Simulation summary

formula	space group	case	functional	remark	result
InB7N8	Cmm2, orthorhombic	-	PBE+D3(BJ)	doubtful	directional harmonic mean hole mass ⟨1/m_h*⟩⁻¹ 0.671 m₀
ScCu2InO4	P2/m, monoclinic	-1.5% [100] uniaxial strain	PBEsol	-	total energy per atom referenced to zero strain 1.383 meV per atom; uniaxial stress (+ tensile, − compressive) -2.031 GPa
HfNbTi2O8	Cmmm, orthorhombic	-	WC	-	highest spin magnetic moment among all atomic sites 0.231 μB
K3CuCr2O8	P-3m1	-	r2SCAN	-	m_e* 2.40 m₀